gas-phase ligand-exchange reaction GeCl₄ + SiF₄ → GeCl₃F + SiClF₃
functional: ωB97X-D3(BJ)
reacting Ge-Cl bond length in reactant 1: 2.11 Å
Mayer bond order of the reacting Ge-Cl bond in the first reactant: 1.12
first reactant's Hirshfeld charge on germanium: 0.42 e
reacting Si-F bond distance in reactant 2: 1.57 Å
BO_Mayer(Si–F) of the reacting bond in reactant 2: 1.20
Hirshfeld atomic charge q(Si) in the second reactant: 0.69 e